First-principles data

compound  symmetry  system  theory  remark  result
Hf3Zr2S8Te2  No. 164  substitutional Cl on the S site (Cl(S)) (site 1 of 4), 1 in 32  HSE06+D3(BJ)  -  near-Fermi-level density of states (DOS, window half-width ≈ 0.4 eV) 0.182 states/eV per atom
Rh2NiGa3  P4/mmm  -  WC  -  near-Fermi-level density of states (DOS, window half-width ≈ 0.4 eV) 0.463 states/eV per atom
Y8Te  No. 189  substitutional Bi on the Y site (Bi(Y)) (12-fold site), 1 in 24  r2SCAN+rVV10  -  near-Fermi-level density of states (DOS, window half-width ≈ 0.4 eV) 1.078 states/eV per atom
VMoN2  No. 25  -  DFT-r2SCAN  -  near-Fermi-level density of states (DOS, window half-width ≈ 0.4 eV) 0.458 states/eV per atom; alloy formation enthalpy from the P-6m2 parent compounds MoN and VN -21.36 meV/atom
WNi2  P6/mmm  neutral C interstitial, 36-atom cell  r2SCAN+rVV10  doubtful  near-Fermi-level density of states (DOS, window half-width ≈ 0.4 eV) 0.647 states/eV per atom
Sc2C  No. 164  substitutional Lu on the Sc site (Lu(Sc)), 1 in 18  DFT-PBEsol  -  near-Fermi-level density of states (DOS, window half-width ≈ 0.4 eV) 0.819 states/eV per atom
Ta4WC2N3  No. 8  neutral N vacancy (V(N)) (site 2 of 3), 30-atom cell  DFT-r2SCAN  -  near-Fermi-level density of states (DOS, window half-width ≈ 0.4 eV) 0.303 states/eV per atom
LaZn2Al2  No. 139  neutral native La interstitial (La(i)), 25-atom cell  EV93  -  near-Fermi-level density of states (DOS, window half-width ≈ 0.4 eV) 0.379 states/eV per atom
RuAgO4  No. 15  -  DFT-HSE06  -  near-Fermi-level density of states (DOS, window half-width ≈ 0.4 eV) 0.255 states/eV per atom
VRh3  Pm-3m  -  MS-PBEl  -  near-Fermi-level density of states (DOS, window half-width ≈ 0.4 eV) 0.614 states/eV per atom
Sr4Bi2Sb  No. 122  -  r2SCAN+SOC  -  near-Fermi-level density of states (DOS, window half-width ≈ 0.4 eV) 0.597 states/eV per atom
Co3CuO  Pm-3m  -  r2SCAN-L  -  near-Fermi-level density of states (DOS, window half-width ≈ 0.4 eV) 1.067 states/eV per atom; degree of spin polarisation around EF -86.20 %; largest local spin magnetic moment μ_spin 1.336 μ_B
WP2  No. 12  substitutional Sc on the W site (Sc(W)), 25% Sc  DFT-r2SCAN  doubtful: the average over energy may be far from the value at the Fermi level itself, and can even change the other way  near-Fermi-level density of states (DOS, window half-width ≈ 0.4 eV) 0.273 states/eV per atom
AgCu  No. 166  substitutional Ni on the Cu site (Ni(Cu)) (site 2 of 3), 20% Ni  DFT-PBEsol  -  near-Fermi-level density of states (DOS, window half-width ≈ 0.4 eV) 0.455 states/eV per atom; degree of spin polarisation around EF -10.28 %; net spin magnetisation per cell 0.187 μ_B; largest local spin magnetic moment μ_spin 0.205 μ_B
CaNbO3  No. 62  -  r2SCAN+D3(BJ)  -  near-Fermi-level density of states (DOS, window half-width ≈ 0.4 eV) 0.352 states/eV per atom
RhCu2Zn5  C2/m  -  HSE12  -  near-Fermi-level density of states (DOS, window half-width ≈ 0.4 eV) 0.215 states/eV per atom
Sc6SbSe5  No. 12  -  DFT-PBEsol  -  near-Fermi-level density of states (DOS, window half-width ≈ 0.4 eV) 0.553 states/eV per atom; shear modulus (VRH average) 44.13 GPa; Young's modulus (Voigt–Reuss–Hill average) 113.1 GPa; Voigt-Reuss-Hill Poisson ratio ν_VRH 0.282; speed of sound (longitudinal, polycrystalline) 5.221 km s⁻¹; polycrystalline transverse sound velocity 2.878 km s⁻¹
MoNiP  No. 62  substitutional Cr on the Mo site (Cr(Mo)), 1 in 8  DFT (LDA)  doubtful: the run may have ended in a false, metastable or unconverged electronic or spin state  near-Fermi-level density of states (DOS, window half-width ≈ 0.4 eV) 0.813 states/eV per atom; net spin magnetisation per cell 0.000 μ_B; largest local spin magnetic moment μ_spin 0.000 μ_B
Sn4AsTe7  No. 164  -  DFT-HSE06  -  near-Fermi-level density of states (DOS, window half-width ≈ 0.4 eV) 0.381 states/eV per atom
YZn6Ga2  No. 123  -  r2SCAN+rVV10  -  near-Fermi-level density of states (DOS, window half-width ≈ 0.4 eV) 0.216 states/eV per atom
ordered Ti3Te0.5Se0.5  No. 200  -  DFT-PBEsol  -  near-Fermi-level density of states (DOS, window half-width ≈ 0.4 eV) 1.317 states/eV per atom; maximum zone-centre phonon frequency ω_max of the modelled cell 279.8 1/cm; alloy formation enthalpy from the Pm-3n parent compounds Ti3Te and Ti3Se 16.20 meV/atom
La2Ta2O5Se2  No. 139  -  DFT-r2SCAN  doubtful: the average over energy may be far from the value at the Fermi level itself, and can even change the other way  near-Fermi-level density of states (DOS, window half-width ≈ 0.4 eV) 0.345 states/eV per atom
A15 Mo3Ge  Pm-3n  Fe substituting for Ge, 1 in 8  DFT-r2SCAN  -  near-Fermi-level density of states (DOS, window half-width ≈ 0.4 eV) 0.514 states/eV per atom; degree of spin polarisation around EF -7.46 %; largest local spin magnetic moment μ_spin 2.921 μ_B
La2CoAuC  No. 123  -  DFT-HSE06  -  near-Fermi-level density of states (DOS, window half-width ≈ 0.4 eV) 0.449 states/eV per atom; shear modulus (VRH average) 41.30 GPa; Young's modulus (Voigt–Reuss–Hill average) 109.0 GPa; stiffness matrix element C11 178.5 GPa; stiffness matrix element C12 54.55 GPa; stiffness matrix element C13 41.88 GPa